DFT results

fluorinated ZnO(10-10) surface of wurtzite, 11.9 F per nm², C atom (bonded to 3 H and C; one of 2 alike) of intact adsorbed iPrOH, surface coverage 0.75 nm⁻²; HSE06 ΔSCF on r²SCAN+rVV10 geometries (remark: its lab check passed, but had no case like this; the surface is metastable, as it has a lower form; a bond of the surface opens); core-level C 1s binding energy (from the vacuum level of the adsorbate-free surface, calibrated to one measured line) 291.19 eV